Calculated properties

Formula & Symmetry & Case & Theory & Remark & Result \\
\hline
PbZrO$_3$ & Amm2, orthorhombic & applied [100]–[010] shear of +1.5% & mBJ & - & hole effective mass m$_h$* harmonically averaged over directions 0.713 m_0 \\
3R-Lu$_2$CCl$_2$ & - & uniaxial [1$\bar{1}$00] strain of -2% & r2SCAN & - & hole effective mass m$_h$* harmonically averaged over directions 1.005 m_0 \\
WMo$_2$S$_6$ & - & sheet & r2SCAN & - & hole effective mass m$_h$* harmonically averaged over directions 4.530 m_0 \\
C$_4$H$_8$N$_{10}$O$_8$ & P$\bar{1}$, triclinic & at 2 GPa & rVV10 & doubtful & hole effective mass m$_h$* harmonically averaged over directions 3.488 m_0 \\
K3BiAs6Se12 & P-3 & +2% uniaxial strain along [1-100], other dimensions held & PBEsol & doubtful & hole effective mass m$_h$* harmonically averaged over directions 1.367 m_0 \\
OCl$_2$ & I4$_1$/amd, tetragonal & at 1 GPa & vdW-DF2 & - & hole effective mass m$_h$* harmonically averaged over directions 1.688 m_0 \\
AlB4N5 & I-4m2 & -0.5% biaxial strain in the (100) plane & PBEsol & doubtful & hole effective mass m$_h$* harmonically averaged over directions 0.959 m_0 \\
Ba$_2$Sc$_2$O$_5$ & C2/m, monoclinic & cell parameters taken from Sr$_2$Sc$_2$O$_5$ & LDA & doubtful & hole effective mass m$_h$* harmonically averaged over directions 1.536 m_0 \\
AlN & F$\bar{4}$3m, cubic & at 9 GPa & SCAN+rVV10 & doubtful & hole effective mass m$_h$* harmonically averaged over directions 0.705 m_0 \\
BaAgAlF6 & P312 & - & AM05 & doubtful & hole effective mass m$_h$* harmonically averaged over directions 7.659 m_0 \\
AsIn$_2$AlO$_6$ & R3, rhombohedral & - & r2SCAN-L & - & hole effective mass m$_h$* harmonically averaged over directions 2.192 m_0 \\
Zn4Sn3SiP8 & C2 & +2.4% biaxial strain in the (001) plane & r2SCAN & - & hole effective mass m$_h$* harmonically averaged over directions 0.209 m_0; elastic strain energy 12.52 meV/atom; average in-plane stress (σ$_{xx}$ + σ$_{yy}$)/2 (tensile > 0) 3.803 GPa \\
CS$_2$ & P4$_2$/mnm, tetragonal & +2.25% biaxial strain parallel to (001) & rVV10 & doubtful & hole effective mass m$_h$* harmonically averaged over directions 1.271 m_0 \\
As$_2$S$_3$ & Pnma, orthorhombic & cell parameters taken from As$_2$Se$_3$ & LDA & - & hole effective mass m$_h$* harmonically averaged over directions 1.373 m_0 \\
CsZnP & P$\bar{6}$m2, hexagonal & -2.4% uniaxial deformation along [1$\bar{1}$00], cell otherwise fixed & r2SCAN & doubtful & hole effective mass m$_h$* harmonically averaged over directions 0.277 m_0 \\
MgMn2Cl6 & C2/m & - & LDA & not the ground state; doubtful & hole effective mass m$_h$* harmonically averaged over directions 2.756 m_0 \\
HfSn$_3$S$_7$Se & R3m, rhombohedral & -2.4% (0001) biaxial strain, out-of-plane dimension fixed & r2SCAN & - & hole effective mass m$_h$* harmonically averaged over directions 0.796 m_0; elastic strain energy 10.39 meV/atom; average in-plane stress (σ$_{xx}$ + σ$_{yy}$)/2 (tensile > 0) -2.952 GPa \\
Na$_2$ScBiSe$_2$S$_2$ & P2/m, monoclinic & +0.5% biaxial strain parallel to (001) & r2SCAN & - & hole effective mass m$_h$* harmonically averaged over directions 0.441 m_0; median optical transition energy 4.572 eV; elastic strain energy 0.362 meV/atom; average in-plane stress (σ$_{xx}$ + σ$_{yy}$)/2 (tensile > 0) 0.560 GPa \\
TlCaSbCl$_6$ & P312, trigonal & cell parameters taken from CsCaSbCl$_6$ & r2SCAN & - & hole effective mass m$_h$* harmonically averaged over directions 2.264 m_0 \\
ZrMnO$_4$ & P2$_1$/c, monoclinic & at 6 GPa & r2SCAN & doubtful & hole effective mass m$_h$* harmonically averaged over directions 2.669 m_0 \\
Rb2LiAuH6 & I4/mmm & +1% uniaxial strain along [100] & r2SCAN & doubtful & hole effective mass m$_h$* harmonically averaged over directions 0.881 m_0 \\
In$_7$GaSe$_4$S$_4$ & P3m1, trigonal & at 1 GPa & rev-vdW-DF2 & - & hole effective mass m$_h$* harmonically averaged over directions 0.167 m_0 \\
In3Al2B3P8 & P222 & -1% biaxial strain in the (010) plane & r2SCAN & - & hole effective mass m$_h$* harmonically averaged over directions 0.257 m_0; elastic strain energy 2.060 meV/atom; average in-plane stress (σ$_{xx}$ + σ$_{yy}$)/2 (tensile > 0) -1.743 GPa \\
CuCaAlSe$_3$ & Cm, monoclinic & - & AM05 & doubtful & hole effective mass m$_h$* harmonically averaged over directions 0.823 m_0 \\
Cu$_2$CdSiSe$_2$Te$_2$ & C2, monoclinic & - & PBEsol & - & hole effective mass m$_h$* harmonically averaged over directions 0.132 m_0 \\
InGaP$_2$ & P3m1, trigonal & -0.75% biaxial strain parallel to (0001) & GLLB-SC & - & hole effective mass m$_h$* harmonically averaged over directions 0.262 m_0 \\
GaCuSO & R3m & - & EV93 & - & hole effective mass m$_h$* harmonically averaged over directions 0.819 m_0 \\
TlVF$_8$ & Amm2, orthorhombic & uniaxial [001] strain of +2% & r2SCAN & doubtful & hole effective mass m$_h$* harmonically averaged over directions 0.886 m_0 \\
C$_6$H$_{22}$Br$_4$N$_2$Sn & P$\bar{1}$, triclinic & at 3 GPa & vdW-DF-cx & - & hole effective mass m$_h$* harmonically averaged over directions 2.186 m_0 \\
SrCaPb4O10 & P1 & - & r2SCAN & - & hole effective mass m$_h$* harmonically averaged over directions 1.602 m_0 \\
Sr$_2$SI$_2$ & P$\bar{3}$m1, trigonal & - & r2SCAN+D3(BJ) & - & hole effective mass m$_h$* harmonically averaged over directions 0.741 m_0; median optical transition energy 7.346 eV \\
C$_5$H$_6$N$_2$O$_5$ & P$\bar{1}$, triclinic & at 3 GPa & LDA & - & hole effective mass m$_h$* harmonically averaged over directions 1.909 m_0 \\